First-principles data

According to HSE06+D3, RuHfI6 (P-31m, No. 162) (biaxial ε_∥ = -1.5%, (0001) plane) has a calculated band gap of 2.3 eV.

At the SG4 level, B2 GaCo (at 9 GPa) shows a calculated band gap of 0.0 eV.

According to LDA, FeMg2H6 (Fm-3m, No. 225) (at 5 GPa) has a calculated band gap of 1.8 eV.

At the mBEEF level, ordered Mg0.75Zn0.25O (Pm, No. 6) shows a calculated band gap of 3.4 eV.

According to DD-r²SCANH+SOC, BaSr3H4P4 (Imm2) has a calculated band gap of 2.3 eV.

According to r2SCAN, ZnAg2TiS4 (I-4) has a calculated band gap of 1.3 eV.

According to DD-PBE0, Pt2Cs4S2TeSe (Cm, No. 8) has a calculated band gap of 2.3 eV.

At the HSE12s level, wolframite-type InVO4 (P2/c) (-1.5% biaxial strain in the (100) plane) shows a calculated band gap of 3.4 eV.